Simulation summary

Crystal & Symmetry & System & Functional & VBM depth below vacuum [eV] \\
\hline
(11$\bar{2}$0) LiLuSTe surface & P3m1, #156 & t$_{film}$ = 8.2 Å & TASK & 5.53 \\